DFT results

| formula | space group | case | theory | remark | result | observed |
|---|---|---|---|---|---|---|
| orthorhombic intermetallic La2AlSn | Amm2 | - | DFT-HSE06 | without LO-TO splitting | highest Γ-point phonon frequency 251 cm⁻¹ | - |
| hexagonal chromium diarsenide | P-6m2 | - | DFT (LDA) | - | min. optical phonon freq. at Γ (imag. as negative) 171.9 cm⁻¹ | - |
| trigonal YInN2 (yttrium indium nitride) | P3m1 | - | PBE0 | - | calculated band gap 2.20 eV | - |
| trigonal intermetallic ZrNiZnAl | P-3m1 | - | HSE12s+SOC | - | calculated band gap 0.00 eV | - |
| trigonal Sc2GeSb2Te7 | P-3m1 | - | SCAN+rVV10 | - | formation energy from the elements -0.57 eV per atom | - |
| orthorhombic fluorine | Fmmm | at a pressure of 2 GPa | r2SCAN+D3(BJ) | - | density ρ 2.553 g cm⁻³ | F2 (solid) at ambient pressure: density = 1.9 g/cm³ |
| hexagonal SrCu3Si2 (strontium copper silicide) | P6/mmm | - | DFT-HSE06 | doubtful: it includes the strain energy of another functional's geometry | formation energy from the elements -0.10 eV per atom | - |
| orthorhombic MoV2TaC4 (molybdenum vanadium tantalum carbide) | Pmm2 | - | DFT-PBEsol | - | bulk modulus B 333 GPa | - |
| Zr2N2Se | P63/mmc | +0.5% biaxial strain in the (0001) plane | DFT-PBEsol | - | min. optical phonon freq. at Γ (imag. as negative) 73.96 cm⁻¹ | - |
| tetragonal CoAlGe (cobalt aluminum germanide) | P4/nmm | - | r2SCAN+SOC | - | magnetic moment 0.19 μB per atom | - |
| NaAgF2 | P21/m | - | optB86b-vdW | doubtful | directionally averaged hole effective mass (harmonic mean) 2.826 m_0 | - |
| γ-Ge3N4 | Fd-3m | - | evGW0@PBEsol | - | calculated Eg^dir 3.346 eV | - |